With rev-vdW-DF2, we obtain for RbMgCsF4 [I4mm] an electron effective mass of 0.45 electron masses.
With LDA, we obtain for Ag4Hg2Si2Te5Se3 [P1] an electron effective mass of 0.10 electron masses.
With PBEsol, we obtain for Ca2BiIO6 [R3] (remark: doubtful) an electron effective mass of 0.65 electron masses.
With r2SCAN, we obtain for Au$_4$BrCl$_3$ [No. 38] an electron effective mass of 0.23 electron masses.
Calculations on Sc$_2$AsPO$_6$ [No. 160] with r2SCAN+D3(BJ)-ATM (remark: doubtful) yield an electron effective mass of 2.87 electron masses.
Calculations on Ba$_2$ScO$_3$F [No. 129] with PBEsol yield an electron effective mass of 0.65 electron masses.
With AM05, we obtain for RbB2NbO6 [R-3] (remark: doubtful) an electron effective mass of 0.99 electron masses.
Calculations on Cd$_4$Zn$_4$S$_7$Se [No. 156] with PBEsol yield an electron effective mass of 0.13 electron masses.
With r2SCAN+D3(BJ), we obtain for SrIn$_2$Se$_4$ [No. 97] (remark: doubtful) an electron effective mass of 0.24 electron masses.
With EV93, we obtain for Mg$_2$In$_3$GaO$_8$ [No. 166] an electron effective mass of 0.29 electron masses.
Calculations on GaAsO$_3$ [No. 160] with TASK yield an electron effective mass of 0.38 electron masses.
Calculations on Ag$_2$SnGeCl$_6$ [No. 146] with PBEsol yield an electron effective mass of 0.90 electron masses.
Calculations on InAl$_2$P$_2$N [No. 44] with MN15-L yield an electron effective mass of 0.21 electron masses.
Calculations on Sc$_2$TlO$_4$F [No. 12] with PBEsol yield an electron effective mass of 0.34 electron masses.
Calculations on CsAgC$_2$ [No. 123] with rev-vdW-DF2 yield an electron effective mass of 0.52 electron masses.
Calculations on Mg$_2$PdO$_4$ [No. 65] with vdW-DF3-opt2 (remark: doubtful) yield an electron effective mass of 0.71 electron masses.